Computed values

formula & space group & case & method & result \\
\hline
Sr$_{3}$Pd$_{2}$ & #194 & - & r2SCAN & E$_{f}$ -0.48 eV per atom \\
Cd3TeSeS & P3m1 & - & r²SCAN+rVV10 & crystallographic density D$_{x}$ 5.47 g/cc; formation energy with respect to competing phases 34 meV/atom; atomisation energy per atom 2.69 eV per atom \\
Ba$_{2}$BiVO$_{6}$ & #36 & - & r2SCAN & net spin moment 0.00 μ_B/atom \\
(110) AgPbZn$_{2}$(AsO$_{4}$)$_{3}$ surface & #15 & - & r2SCAN & surface energy per unit area 0.55 J/m² \\
Cd2AlPaO6 & P21/c & - & DD-r²SCANH with spin-orbit coupling & DD-r²SCANH direct–fundamental gap difference E$_{g}$,dir − E$_{g}$ 0.45 eV \\
Ba$_{7}$Bi$_{7}$O$_{18}$ & #148 & - & r²SCAN+U & crystallographic density D$_{x}$ 7.56 g/cc \\
AlSbO$_{3}$ & #182 & - & r²SCAN+rVV10 & modulus of rigidity (G) 35 GPa; modulus of elasticity 86 GPa \\
LaAlSi & #109 & - & r2SCAN & crystallographic density D$_{x}$ 4.67 g/cc; formation energy with respect to competing phases -56 meV/atom; atomisation energy per atom 4.81 eV per atom; Fermi-level density of states 0.11 per eV per atom \\
Al$_{2}$Se$_{3}$ (aluminium selenide) & #36 & (110)-oriented surface & r2SCAN & surface energy per unit area 0.27 J/m² \\
Li$_{3}$SiS & #166 & - & r2SCAN & bulk modulus K 45 GPa \\
ordered Cd$_{0.125}$Zn$_{0.875}$P$_{2}$ & #5 & - & G₀W₀@r²SCAN & calculated fundamental band gap from G₀W₀ 2.08 eV \\
Ge$_{2}$NbMo$_{2}$Te$_{5}$ & #121 & - & r²SCAN+rVV10 & net spin moment 0.00 μ_B/atom \\